Simulation summary

crystal; case; method; remark; bond dissociation energy at 0 K [eV]
gas-phase dissociation InCp3 → InCp2 + Cp; -; ωB97M-V//ωB97X-D3(BJ); not checked against measurements; 2.11
gas-phase dissociation Cu(nacnac)(C2H4) → Cu(C2H4) + nacnac; nacnac: N,N'-dimethyl-2,4-pentanediiminato; ωB97M-V//ωB97X-D3(BJ); not checked against measurements; 4.58